DFT results

## Pb3ZrTi2O9 (space group Pmm2)
r²SCAN results
remark: signs depend on the cell's orientation
piezoelectric stress coefficient (e15): -6.58 C/m²
piezoelectric stress coefficient (e24): -4.80 C/m²
piezoelectric stress coefficient (e31): -1.03 C/m²
piezoelectric stress coefficient (e32): -1.12 C/m²
piezoelectric stress coefficient (e33): -3.00 C/m²

## SrGaPO (space group P63mc)
r²SCAN results
remark: signs depend on the cell's orientation
piezoelectric stress coefficient (e15): 0.48 C/m²
piezoelectric stress coefficient (e31): 0.39 C/m²
piezoelectric stress coefficient (e33): -0.04 C/m²

## K5Pr4Si4O16F (space group I-4)
r²SCAN results
remark: signs depend on the cell's orientation
piezoelectric stress coefficient (e14): 0.01 C/m²
piezoelectric stress coefficient (e15): 0.04 C/m²
piezoelectric stress coefficient (e31): -0.19 C/m²
piezoelectric stress coefficient (e36): -0.06 C/m²

## Ca4GeS5 (space group I4)
r²SCAN results
remark: signs depend on the cell's orientation
piezoelectric stress coefficient (e14): 0.44 C/m²
piezoelectric stress coefficient (e15): -1.11 C/m²
piezoelectric stress coefficient (e31): -0.21 C/m²
piezoelectric stress coefficient (e33): -0.11 C/m²

## BaAg2SiSe2S2 (space group C2)
r²SCAN+rVV10 and r²SCAN results
remark: signs depend on the cell's orientation
piezoelectric stress coefficient (e14): -0.01 C/m²
piezoelectric stress coefficient (e16): -0.11 C/m²
piezoelectric stress coefficient (e21): -0.09 C/m²
piezoelectric stress coefficient (e22): -0.10 C/m²
piezoelectric stress coefficient (e23): -0.10 C/m²
piezoelectric stress coefficient (e25): 0.15 C/m²

## CaHfV2O8 (space group I-4m2)
r²SCAN results
remark: signs depend on the cell's orientation
piezoelectric stress coefficient (e15): 0.01 C/m²
piezoelectric stress coefficient (e31): -0.22 C/m²

## Al2BiAs (space group I-42d)
r²SCAN+rVV10 and r²SCAN results
remark: signs depend on the cell's orientation
piezoelectric stress coefficient (e14): 0.14 C/m²
piezoelectric stress coefficient (e36): 0.16 C/m²

## AgIn2PSe2 (space group I-4m2)
r²SCAN+rVV10 and r²SCAN results
remark: signs depend on the cell's orientation
piezoelectric stress coefficient (e15): 0.21 C/m²
piezoelectric stress coefficient (e31): 0.18 C/m²

## RbFe(HPO3)2 (space group P63mc)
r²SCAN+U and HSE06 results
remark: signs depend on the cell's orientation
piezoelectric stress coefficient (e15): 0.16 C/m²
piezoelectric stress coefficient (e31): 0.01 C/m²
piezoelectric stress coefficient (e33): 0.28 C/m²

## Gd3CuSnS7 (space group P63)
r²SCAN and HSE06 results
remark: signs depend on the cell's orientation
piezoelectric stress coefficient (e14): 0.06 C/m²
piezoelectric stress coefficient (e15): 0.17 C/m²
piezoelectric stress coefficient (e31): 0.13 C/m²
piezoelectric stress coefficient (e33): -1.00 C/m²

## ScZrMoO6 (space group P42nm)
r²SCAN+U and HSE06 results
remark: signs depend on the cell's orientation
piezoelectric stress coefficient (e15): -0.05 C/m²
piezoelectric stress coefficient (e31): -0.12 C/m²
piezoelectric stress coefficient (e33): 0.22 C/m²

## InPSeS3 (space group P1)
r²SCAN+rVV10 and r²SCAN results
remark: signs depend on the cell's orientation
piezoelectric stress coefficient (e31): -0.19 C/m²
piezoelectric stress coefficient (e32): 0.23 C/m²
piezoelectric stress coefficient (e33): 0.04 C/m²
piezoelectric stress coefficient (e34): 0.04 C/m²
piezoelectric stress coefficient (e35): 0.03 C/m²
piezoelectric stress coefficient (e36): -0.21 C/m²

## Lu2WO6 (space group P212121)
r²SCAN results
remark: signs depend on the cell's orientation
piezoelectric stress coefficient (e14): 0.16 C/m²
piezoelectric stress coefficient (e25): 0.70 C/m²
piezoelectric stress coefficient (e36): -0.06 C/m²

## CaMo2O7 (space group P21)
r²SCAN results
remark: signs depend on the cell's orientation
piezoelectric stress coefficient (e34): 0.08 C/m²
piezoelectric stress coefficient (e36): 0.02 C/m²

## YAs3O9 (space group Cc)
r²SCAN results
remark: signs depend on the cell's orientation
piezoelectric stress coefficient (e31): -0.01 C/m²
piezoelectric stress coefficient (e32): 0.14 C/m²
piezoelectric stress coefficient (e33): -0.06 C/m²
piezoelectric stress coefficient (e35): -0.10 C/m²

## ordered MgSiAs0.5P1.5 (space group C2)
r²SCAN results
remark: signs depend on the cell's orientation
piezoelectric stress coefficient (e34): -0.15 C/m²
piezoelectric stress coefficient (e36): -0.03 C/m²

## AgAl3As2Se2 (space group P-4m2)
r²SCAN results
remark: signs depend on the cell's orientation
piezoelectric stress coefficient (e15): 0.08 C/m²
piezoelectric stress coefficient (e31): 0.05 C/m²

## Na5Gd4Si4O16F (space group I-4)
r²SCAN and HSE06 results
remark: signs depend on the cell's orientation
piezoelectric stress coefficient (e14): -0.07 C/m²
piezoelectric stress coefficient (e15): -0.01 C/m²
piezoelectric stress coefficient (e31): -0.20 C/m²
piezoelectric stress coefficient (e36): -0.20 C/m²

## PdCrSnO6 (space group P42nm)
r²SCAN and PBEsol+U results
remark: signs depend on the cell's orientation
piezoelectric stress coefficient (e15): -0.56 C/m²
piezoelectric stress coefficient (e31): -0.10 C/m²
piezoelectric stress coefficient (e33): 0.11 C/m²

## Mg2HgZn2Se5 (space group I-4m2)
r²SCAN+rVV10 and r²SCAN results
remark: signs depend on the cell's orientation
piezoelectric stress coefficient (e15): -0.32 C/m²
piezoelectric stress coefficient (e31): -0.17 C/m²

## Ge3N4 (space group I-43d)
r²SCAN results
remark: signs depend on the cell's orientation
piezoelectric stress coefficient (e14): -0.24 C/m²

## ZnAs2 (space group I4122)
r²SCAN results
remark: signs depend on the cell's orientation
piezoelectric stress coefficient (e14): -0.33 C/m²

## BaAg2SnSeS3 (space group P1)
r²SCAN+rVV10 and r²SCAN results
remark: signs depend on the cell's orientation
piezoelectric stress coefficient (e21): -0.01 C/m²
piezoelectric stress coefficient (e22): 0.18 C/m²
piezoelectric stress coefficient (e23): -0.04 C/m²
piezoelectric stress coefficient (e24): 0.05 C/m²
piezoelectric stress coefficient (e25): 0.03 C/m²
piezoelectric stress coefficient (e26): -0.07 C/m²

## CaNbSi2O7 (space group C2)
r²SCAN and HSE06 results
remark: signs depend on the cell's orientation
piezoelectric stress coefficient (e14): 0.31 C/m²
piezoelectric stress coefficient (e16): 0.30 C/m²
piezoelectric stress coefficient (e21): -0.18 C/m²
piezoelectric stress coefficient (e22): -0.21 C/m²
piezoelectric stress coefficient (e23): -0.20 C/m²
piezoelectric stress coefficient (e25): 0.15 C/m²